Calculated properties

Calculations on an O atom (bonded to 1 Ga and 3 Zn; 3.72 Å from the defect) at interstitial H (charge -1; as a hydroxyl; nearest metals Zn at 2.6 Å, Ga at 2.7 Å, In at 2.7 Å, Zn at 2.8 Å and Ga at 2.8 Å) in amorphous InGaZnO4 (a-InGaZnO4) with r2SCAN (remark: such values missed their lab check; a learned potential made the glass; metals trap two of the electrons, and in HSE06 such forms are almost never as stable as charge +1) yield a ¹⁷O quadrupolar coupling constant C_Q of -3.31 MHz and an asymmetry parameter of the nuclear quadrupole interaction of 0.42.
Calculations on beta-LiAl [Fd-3m] with r2SCAN with spin–orbit coupling (remark: not checked against measurements) yield a ballistic conductance per unit area across the (001) plane of 0.177 ×10¹⁵ S/m², a ballistic conductance per unit area across the (110) plane of 0.179 ×10¹⁵ S/m², a ballistic conductance per unit area across the (111) plane of 0.175 ×10¹⁵ S/m² and a mean ballistic G/A, averaged over all planes of 0.178 ×10¹⁵ S/m².
Calculations on iridium [Fm-3m] (uniaxial tension along [111] superimposed on a constant hydrostatic tensile stress of 2 GPa, other stress components relaxed, stress and strain relative to the hydrostatic state) with r2SCAN (remark: not checked against measurements; approximate; only a few wavevectors were tested) yield an ideal strength (true stress, limited by phonon instability) of 35.9 GPa and an engineering strain at which the crystal first becomes unstable in tension of 7.4 %.
Calculations on a single Zn-for-Mo substitution 3.1 Å under the terminating Si plane of tetragonal MoSi2(112) with rev-vdW-DF2 (remark: this method missed its lab check on pure metals) yield a Zn_Mo defect formation energy with chemical potentials from solid Zn and solid Mo of 2.90 eV and an E_segr from a like site at 5.0 Å depth to this site (negative if exothermic) of -0.43 eV.